At the DFT-r2SCAN level, Ce$_2$CuGe$_6$ (space group Amm2) shows a Ce-5d N(E$_F$) per eV per Ce atom of 0.35, a Ce-4f N(E$_F$) per eV per Ce atom of 1.07, a Cu-3d N(E$_F$) per eV per Cu atom of 0.072, a Ge-4s N(E$_F$) per eV per Ge atom of 0.028 and a Ge-4p N(E$_F$) per eV per Ge atom of 0.21.
According to DFT-r2SCAN, Zr$_2$Ni$_2$Ga (space group P4/mbm) has an intraband plasma frequency of 3.61 eV, a r.m.s. Fermi speed of 3.76 ×10⁵ m/s, a ρ·λ of 15.3 ×10⁻¹⁶ Ω m², a minimum plasma frequency of 2.50 eV, a largest intraband plasma frequency of 5.15 eV and a ρλ along the most favorable axis of 8.20 ×10⁻¹⁶ Ω m².
According to DFT-r2SCAN, V$_3$Rh$_3$Pt$_2$ (space group Immm) has an E$_f$ of -0.47 eV/atom.
At the DFT-r2SCAN level, Sr$_2$Pd$_5$Ga$_5$ (space group Pmmm) shows a volume-normalised absorption cross-section of a small spherical particle in water over 400–700 nm of 28 μm²/μm³ and a volume-normalised absorption cross-section of a small spherical particle in water over 700–1350 nm of 5.0 μm²/μm³.
At the r2SCAN+rVV10 level, Y7PdSe5 (space group Cmcm) shows an intraband plasma frequency of 2.52 eV, a r.m.s. Fermi speed of 3.71 ×10⁵ m/s, a ρ·λ of 31.0 ×10⁻¹⁶ Ω m², a minimum plasma frequency of 1.84 eV, a largest intraband plasma frequency of 3.08 eV and a ρλ along the most favorable axis of 21.5 ×10⁻¹⁶ Ω m².
According to DFT-r2SCAN, AgIn$_6$Sn$_2$ (space group C2/m) has an unscreened Drude plasma energy of 6.41 eV, a minimum unscreened plasma energy over polarizations of 5.25 eV, an energy of the lowest plasmon mode of 11.26 eV, a localized surface plasmon resonance quality factor −ε$_1$/ε$_2$ at 633 nm of 1.3, an absorptance averaged over the solar spectrum in the opaque limit of 17 % and a fraction of daylight transmitted by a 10-nm-thick film of 15 %.
According to r2SCAN+rVV10 shifted to the HSE06 gap, C5H3BrOS (space group P21/c) has a 589 nm refractive index along an indicatrix axis inclined at 28° to a of 1.76, a refractive index at 28° from [001] at a wavelength of 589 nm of 2.03 and a refractive index along the b axis at 589 nm of 2.18.
According to DFT-HSE06, simple cubic Sn has a computed E$_{gap}$ of 0.00 eV. When Sn (α (gray tin), Fd-3m) is measured, the band gap is 0.0 eV (zero-gap).